r²SCAN predicts that the silver aluminum sulfide AgAlS2 in Pna2_1 has a largest longitudinal piezoelectric stress constant of 0.35 C/m2, a highest longitudinal piezoelectric charge constant d of 5.7 pC/N, a maximum piezoelectric strain constant in shear of 9.4 pC/N, a magnitude of the piezoelectric charge constant under hydrostatic pressure of 0.8 pC/N, a largest longitudinal piezoelectric voltage constant of 80.4 mV m/N and a highest electromechanical coupling constant K² (thickness mode) of 1.4 %. r2SCAN+rVV10 predicts that NbS4 in C2/c (at 300 K) has a 50% thermal conductivity accumulation frequency of 52 cm-1 and a 90% thermal conductivity accumulation frequency of 130 cm-1. r²SCAN gives layered LiNbO2 a Li phonon band center of 336 cm-1, a Nb phonon band center of 291 cm-1 and an O phonon band center of 467 cm-1. HSE06 + SOC gives mobile holes (h⁺) in yttrium bismuth oxide YBiO3 in C2/m a Seebeck coefficient at 900 K and a carrier concentration of 1e+18 cm⁻³ of 754 uV/K, a Seebeck coefficient at 900 K and a carrier concentration of 1e+19 cm⁻³ of 556 uV/K, a Seebeck coefficient at 900 K and a carrier concentration of 1e+20 cm⁻³ of 358 uV/K and a Seebeck coefficient at 900 K and a carrier concentration of 1e+21 cm⁻³ of 162 uV/K. PBEsol + SOC gives PtAuAl4 intermetallic in P4/mmm a superconducting critical temperature Tc at μ* = 0.10 of 0.40 K and a superconducting critical temperature Tc at μ* = 0.16 of 0.00 K. r2SCAN+rVV10 and r2SCAN predicts that the rubidium strontium chloride RbSrCl3 in Pnma has an electron Fröhlich coupling constant of 4.34, a conduction-band polaron binding energy of 96 meV, a polaron effective mass m*p (electron) of 1.2 mₑ and a mean LO phonon frequency ωLO of 21 meV. r²SCAN predicts that SrGa2(P2O7)2 in P-1 has a highest polar LO phonon frequency of 1281 cm-1. r²SCAN gives BaAl2O4 in Ama2 an electron Fröhlich coupling constant of 3.13, a conduction-band polaron binding energy of 149 meV, a polaron effective mass m*p (electron) of 0.90 mₑ, a Fröhlich electron-phonon coupling parameter for holes of 6.17 and a mean LO phonon frequency ωLO of 46 meV. r²SCAN gives PbFCl-type TbOCl (at 600 K) a lattice component of thermal conductivity (κl) of 2.8 W/m·K, an isotopically pure lattice thermal conductivity of 2.8 W/m·K, a polycrystalline lattice thermal conductivity (100 nm grain size) of 2.5 W/m·K, a phonon thermal diffusivity Dph of 1.2 mm²/s, an isochoric heat capacity per unit volume of 2.34 MJ/(m³ K) and a heat-capacity-weighted anharmonic linewidth-to-frequency ratio in percent of 5.0. r2SCAN and r2SCAN+rVV10 predicts that the calcium aluminum telluride CaAl2Te4 in P4/nbm has an εs of 12.3. r2SCAN+rVV10 predicts that Sr2MgBi2 in Cmc21 (at 600 K) has a median mean free path (MFP) of heat-conducting phonons of 13 nm, a thermal-conductivity-weighted median phonon group velocity of 1.5 km s⁻¹ and a thermal-conductivity-weighted median phonon lifetime of 7.5 ps. r²SCAN gives the copper cadmium gallium sulfide CuCdGaS3 in Cm (at 300 K) a cubic anharmonicity of the forces at classical thermal amplitudes as a percentage of the harmonic term of 21, a percentage of the inverse lifetime of heat-carrying phonons due to four-phonon collisions of 18 and a percentage contribution of tunneling to thermal conductivity of 2. r²SCAN predicts that Nd2SiO5 in P2_1/c (at 300 K) has a lattice thermal conductivity κL of an individual 100 nm crystallite along the a axis of 2.3 W/m·K, a b-axis κph within one 100 nm crystallite of 2.1 W/m·K and a phonon thermal conductivity in the c direction inside one 100 nm grain of 2.8 W/m·K. r2SCAN + SOC gives mobile electrons in Ag5SbS4 in Cmc2_1 (remark: The undoped crystal's own electrons and holes change the coefficient by 10 μV/K or more up to 10¹⁸ per cm³ at 900 K, and the second set's often at heavier doping and lower temperature too. Those values hang on the gap, and on giving electrons and holes the same relaxation time. r2SCAN usually makes a gap too narrow. HSE06 gives these bands a gap of 1.54 eV) a Seebeck coefficient at room temperature and a carrier concentration of 1e+18 cm⁻³ of -327 uV/K, a Seebeck coefficient at room temperature and a carrier concentration of 1e+19 cm⁻³ of -151 uV/K and a Seebeck coefficient at room temperature and a carrier concentration of 1e+20 cm⁻³ of -68 uV/K. r²SCAN predicts that RuGa3 intermetallic in P4_2/mnm has a highest polar LO phonon frequency of 345 cm-1. r2SCAN+U and HSE06 gives MnHf(AsO4)2 in I-4m2 (remark: signs depend on the cell's orientation) a piezo coefficient d15 of 5.1 pC/N and a piezo coefficient d31 of 0.9 pC/N. r²SCAN gives KErO2 in R-3m (at 600 K) a median heat-carrier speed in the most thermally conductive direction of 2.4 km s⁻¹ and a median phonon lifetime (heat-carrying modes, κ_max direction) of 3.8 ps. r²SCAN predicts that ZnTi(BO3)2 in P2_1/c has a maximum phonon frequency of 1408 cm-1, a highest longitudinal-optic mode frequency at the Brillouin zone centre of 1408 cm-1, a mean vibrational frequency of 529 cm-1, a Debye temperature from the mean lattice vibrational frequency of 1015 K, a largest gap in the phonon spectrum of 207 cm-1 and a zero-point energy correction of 98.4 meV atom⁻¹. r2SCAN + SOC predicts that mobile holes (h⁺) in barium tungsten nitride BaWN3 in C2/m (remark: The undoped crystal's own electrons and holes change the coefficient by 10 μV/K or more up to 10¹⁸ per cm³ at 900 K, and the second set's often at heavier doping and lower temperature too. Those values hang on the gap, and on giving electrons and holes the same relaxation time. r2SCAN usually makes a gap too narrow. HSE06 gives these bands a gap of 2.02 eV) has a (S²σ/τ)_max at room temperature of 19 ×10¹⁰ W/(m K² s), a (S²σ/τ)_max at T = 600 K of 31 ×10¹⁰ W/(m K² s) and a (S²σ/τ)_max at T = 900 K of 34 ×10¹⁰ W/(m K² s). r²SCAN gives the indium aluminum antimonide InAlSb2 in I-42d a Fröhlich binding energy for holes of 4 meV and an electron polaron binding energy (Fröhlich model) of 2 meV. r²SCAN predicts that Ba7Ag(BO3)6 in P-1 has a pressure coefficient dω/dp of the highest optical phonon of 4.9 cm-1/GPa, a Grüneisen parameter of the highest-frequency mode of 0.22, a γ_min for phonon modes with ω ≥ 50 cm-1 of -0.08 and a volumetric elastic modulus of 59 GPa. r²SCAN predicts that NaYSiS4 in P21 (at 300 K) has a 50% thermal conductivity accumulation frequency of 39 cm-1 and a 90% thermal conductivity accumulation frequency of 256 cm-1. r2SCAN + SOC gives holes in AgGaP2S6 in C2 a Seebeck coefficient at room temperature and a carrier concentration of 1e+18 cm⁻³ of 565 uV/K, a Seebeck coefficient at room temperature and a carrier concentration of 1e+19 cm⁻³ of 370 uV/K, a Seebeck coefficient at room temperature and a carrier concentration of 1e+20 cm⁻³ of 198 uV/K and a Seebeck coefficient at room temperature and a carrier concentration of 1e+21 cm⁻³ of 87 uV/K. r²SCAN gives the tungsten molybdenum selenide W7MoSe16 in P-6m2 a fixed-lattice dE_CBM/dT at room temperature of -0.18 meV/K, a CBM ZPR (fixed lattice) of -24 meV and a phonon-induced CBM shift at room temperature in a fixed cell of -60 meV.